EAM (force field) run on Zr3Ag3Cu2 (space group P-62m) (remark: doubtful: it relaxed to a cell whose proportions differ from the given one's by over 8%) finished: shear modulus (VRH average) = 32.97 GPa, Hill Young's modulus EH = 90.76 GPa, second-order elastic constant C11 = 149.5 GPa, second-order elastic constant C12 = 101.6 GPa, second-order elastic constant C13 = 109.7 GPa, second-order elastic constant C33 = 164.6 GPa
DFT-PBEsol run on SnGe4Se4Te (space group R3m), +1.5% biaxial strain in the (0001) plane finished: E_strain = 3.157 meV/atom, direction-averaged in-plane stress σip (positive for tension) = 1.415 GPa
DFT-HSE06 run on Ag2BeGeSe4 (space group I-4) finished: cell volume per atom = 23.1 Å^3/atom
r2SCAN+D4 run on TlSb2O4Br (space group P4/mmm) finished: cell volume per atom = 16.2 Å^3/atom
PET-OMat-S+D3(BJ) (machine-learned potential) run on In2S2BrI (space group Pmm2) finished: cell volume per atom = 28.4 Å^3/atom
DD-RSH-CAM run on TeAsCl (space group P6_3mc), +1.2% [1-100] uniaxial strain finished: calculated minimum vertical band gap = 1.782 eV
DFT-PBEsol run on Mg2SeTe (space group R-3m) finished: orientationally averaged refractive index in the long-wavelength limit = 2.818
DFT-HSE06 run on SrPdAuSi2 (space group I-4m2), -2.4% uniaxial strain along [110] finished: N(E) within ~0.2 eV of EF = 0.341 states/eV per atom
BLYP run on La-Au-Cu compound LaAuCu2 (space group R3m) finished: N(E) within ~0.2 eV of EF = 0.640 states/eV per atom, Fermi velocity averaged over the Fermi surface = 4.309 10⁵ m/s
DFT-PBEsol run on Cd4SnTe5 (cadmium tin telluride) (space group R3m) (remark: without LO-TO splitting) finished: highest Γ-point phonon frequency = 155 cm⁻¹
MS-B86bl run on SrIrSi (strontium iridium silicide) (space group P4/nmm) finished: cell volume per atom = 25.0 Å^3/atom
DFT-r2SCAN run on GaAl4P5 (gallium aluminum phosphide) (space group I-4), (110)-plane biaxial strain: +1% finished: unit-cell parameter c = 5.529 Å, crystal density = 2.660 g/cm3, mean nearest-neighbour (NN) spacing = 2.376 Å, shortest bond length from P to its first coordination sphere = 2.376 Å, maximum first-shell P–neighbour separation r_max = 2.385 Å, strain along the (110) plane normal = -0.749 %
DFT-HSE06 run on SnTi2PbSrO8 (space group Cm) (remark: without LO-TO splitting) finished: highest Γ-point phonon frequency = 681 cm⁻¹
rVV10 run on TiTa2Si2C5 (space group P3m1) finished: N(E) within ~0.2 eV of EF = 0.357 states/eV per atom
DFT-r2SCAN run on Hf6C (hafnium carbide) (space group P-31m) finished: N(E) within ~0.4 eV of EF = 0.698 states/eV per atom
DFT-PBEsol run on SnHgAg2S2TeSe (space group P1) finished: E_f = -0.19 eV per atom